First-principles data

Formula	Symmetry	System	Method	Remark	Result
Sm3Lu	P63/mmc	-	r²SCAN	-	density 7.80 g/cm³; states at Fermi level 1.22 per eV per atom
Cu₂ZnCl₄	#121	-	r²SCAN	-	bulk modulus 26 GPa
Cs₂LiScCl₆	#166	(011̄2) surface	r²SCAN	-	surface energy 0.2 J/m2
AlSiTe	#166	-	AFQMC on cohesion (against r²SCAN)	-	correction by AFQMC to the cohesive energy 0.09 eV per atom
Sc5CS4	I4/m	-	the RPA on the bulk modulus (on r²SCAN's orbitals)	-	bulk modulus by the RPA 106.9 GPa
Sr5Bi2O2	P4/mmm	-	HSE	-	bulk modulus in HSE06 45.1 GPa; shear modulus in HSE06 26 GPa; Young's modulus in HSE06 66 GPa
Ca₂Pd₄Ge₃	#64	(010) surface	r²SCAN	-	surface energy 1.0 J/m2
Cu15Be	Im-3m	-	r²SCAN	-	density 8.87 g/cm³; cohesive energy 3.89 eV/atom; states at Fermi level 0.274 per eV per atom
V₈O	#139	-	r²SCAN	-	density 6.25 g/cm³; energy above competing phases 11 meV/atom; cohesive energy 5.00 eV/atom; states at Fermi level 0.90 per eV per atom
CrGa4	Im-3m	(321) surface, no spin	r²SCAN	-	surface energy 1.6 J/m2
Zr₂ZnC	#194	-	r²SCAN	-	volume 17 Å³/atom
Y₃ONS₂	#12	-	HSE	-	calculated band gap 3.2 eV
Sc₂SiSe	#63	-	r²SCAN+rVV10	-	volume 19 Å³/atom
K₂CoO₂	#14	-	the RPA on the spins' coupling (on r²SCAN+U's orbitals)	-	lead of parallel spins by the RPA -122 meV per magnetic atom
ZrInSn	#141	-	r²SCAN	-	formation energy -0.4 eV/atom
HoCoAl2	Cmcm	(130) surface, no spin	r²SCAN	-	work function 3.7 eV
MnNiSi₂	#4	-	r²SCAN	-	volume 11 Å³/atom
Fe₅Ni₂	#139	-	r²SCAN	-	largest atomic moment 2.90 μB; magnetisation 2.21 T; size of the spin polarisation at Fermi level 57 %; lead of parallel spins over the best other order 35 meV per magnetic atom
Na2VO3	Pnma	-	r²SCAN+U	the magnetic order is undecided	largest atomic moment 0.73 μB; magnetisation 0.16 T; lead of parallel spins over the best other order 0.0 meV per magnetic atom
Na₂SiTe₄	#14	-	HSEsol	-	volume 32 Å³/atom
MgNi₂Sn	#225	-	the RPA on formation and cohesion (on r²SCAN's orbitals)	from white Sn	formation energy by the RPA -0.31 eV per atom
SrLaMnSbO₆	#7	-	r²SCAN	-	magnetic moment 0.0 μB/atom
Li₃CuB₃O₇	#2	-	r²SCAN	-	bulk modulus 62 GPa
Na₄SnO₃	#9	-	r²SCAN	-	density 3.25 g/cm³; energy above competing phases -35 meV/atom; cohesive energy 3.55 eV/atom